Computed values

Compound, Space group, Case, measured, Method, Remark, Result
Zr6WPt, I4/mmm, at 4.5 GPa, -, r²SCAN, without LO-TO splitting, top zone-centre optical mode 210 cm⁻¹
Pb₂HgCl₄, "C2/m, #12", -, -, PET-OMAD-S (machine-learned potential), -, compression modulus 9 GPa
TaScMg₂O₆, "R3, #146", -, -, HSE06+BSE, -, binding energy of the lowest Q = 0 exciton 1.070 eV; first bright exciton energy EX 5.163 eV; n(589 nm) with excitonic effects 2.120
Ni₂ZrSi₂, "I4/mmm, #139", "(110)-plane biaxial strain: -2.25%, cell clamped out of plane", -, r²SCAN, -, mean NN distance 2.341 Å; shortest Ni–neighbor distance in the first coordination shell 2.219 Å; longest Ni–X distance (X = first-shell neighbor) 2.219 Å
Au₄Ag₄SeS₃, "Cm, #8", -, -, PET-OMat-S+D3(BJ) (machine-learned potential), -, heat of formation -0.01 eV per atom
Mo₆N, "P-31m, #162", -, -, PBEsol, -, mean atomic volume 14.0 A^3/atom
Y₄Te₃Se₂S₂, "C2, #5", -, -, TM, -, mean atomic volume 28.2 A^3/atom
ZrTa₃N₄, "P-6m2, #187", -, -, PET-MAD-S 1.6 (machine-learned potential), -, mean atomic volume 11.1 A^3/atom
fcc Ca, "Fm-3m, #225", "ε = +3% along [111], all other strain components zero", unstrained Ca (Fm-3m): resistivity 3.36 μΩ cm (electrical conductivity), r²SCAN, -, intrinsic resistivity at 300 K 5.6 μΩ·cm
Ga₃PAs₂, "Pmm2, #25", -, -, PET-OMat-S+D3(BJ) (machine-learned potential), -, heat of formation -0.32 eV per atom
Cd₂RaSb₂, "P-3m1, #164", at 4 GPa, -, PBEsol, -, mean atomic volume 30.1 A^3/atom
AlB₂N₃, "P3m1, #156", -, -, HSE06, -, calculated minimum direct energy gap 5.803 eV
Ca₂Ge₄AsP₃, "Pm, #6", [010]–[001] shear strain: +6.75%, -, r2SCAN+rVV10+SOC, -, calculated energy band gap 0.00 eV
BaGa4Si3, P4/mmm, on the lattice of BaGa4Al3, -, PBEsol, -, intrinsic resistivity at 300 K 27.2 μΩ·cm
As3PS6, P21, -, -, r2SCAN+D3(BJ), -, average nearest-neighbor distance around As (CN = 3) 2.278 Å; average nearest-neighbor distance around P (CN = 3) 2.132 Å
MoRh, P2/m, on the lattice of NbRh, -, PBEsol, -, DOS near EF (about ±0.2 eV) 0.821 states/eV per atom
ZnZr₂ScN, "P4/mmm, #123", -, -, SG4, without LO-TO splitting, top zone-centre optical mode 604 cm⁻¹
MoBaAsO₆, "P312, #149", -, -, HSE06, without LO-TO splitting, top zone-centre optical mode 760 cm⁻¹
Ca2ZnTe3, P-3m1, -, -, PET-MAD-S 1.6 (machine-learned potential), -, elastic stiffness constant C11 56.44 GPa; elastic stiffness constant C12 43.97 GPa; elastic stiffness constant C13 29.67 GPa; elastic stiffness constant C33 76.66 GPa; elastic stiffness constant C44 18.72 GPa
La3SnO, Pm-3m, -, -, WC, -, DOS near EF (about ±0.2 eV) 1.011 states/eV per atom
ZnNiPdCa₂, "Imm2, #44", at 20 GPa, -, optB86b-vdW, -, mean atomic volume 16.4 A^3/atom
chalcopyrite SnZnP₂, -, -, band gap 1.45 eV (chalcopyrite), TASK, -, calculated energy band gap 1.87 eV
VNb₃Ta₂AsP₅, "Cm, #8", -, -, AM05, -, DOS near EF (about ±0.4 eV) 0.298 states/eV per atom
SnHgAgCuS₄, "I-4, #82", -, -, GAM, -, heat of formation -0.19 eV per atom